Computed values

We ran r2SCAN+rVV10 on TiAl3(112) grown on monoclinic Al2O3(100) and found that its minimum interfacial distance is 2.17 angstrom and its interface dipole Δ is 0.583 eV.